## Cd5S4Se (Immm)
DFT (PBE) results
theoretical density: 5.963 g cm⁻³
mean nearest-neighbour distance: 2.743 Å
cell parameter a: 3.924 Å
cell parameter along the b axis: 5.559 Å
cell length c: 19.64 Å
⟨d⟩ from the Cd site to its 6 NNs: 2.778 Å

## W2NiPt (Pmm2)
PET-OMat-S (machine-learned potential) results
volume per atom: 14.6 A^3/atom

## BiSbAs2O10 (P-1), -2% biaxial strain in the (100) plane
MACE-MPA-0 (machine-learned potential) results
strain energy: 4.725 meV/atom
mean in-plane stress (negative in compression): -2.609 GPa

## SnZnO2 (P4mm)
optB88-vdW results
CBM effective mass: 0.54 m₀